We ran r2SCAN on a Zn atom (bonded to 3 O and 1 H; to 4 O without the defect; 1.76 Å from the defect) at an O vacancy holding two H (charge +2; as one H on metal and a hydroxyl; the missing O was bonded to 4 Zn; nearest metals Zn at 1.9 Å, Zn at 1.9 Å, Zn at 2.3 Å, Zn at 2.9 Å and Zn at 3.1 Å) in amorphous Ga-Zn-O with Ga:Zn = 1:5 (remark: such values missed their lab check; a learned potential made the glass) and found that its ⁶⁷Zn C_Q is -23.4 MHz and its EFG asymmetry parameter η is 0.62.